Computed values

PBE0@PBE gives Cd substituting for Zn (next to 3 S and 1 Se) in Zn2SSe (P3m1) (1 in 18) a calculated maximum gap around the Fermi energy of 3.337 eV and a calculated HOMO-LUMO energy gap ΔEHL of 3.337 eV.
PBE+D3(BJ) gives the (100) surface of MgSiO3 (C2/m) (20.8 Å film) a valence band maximum below the vacuum level of 6.5 eV.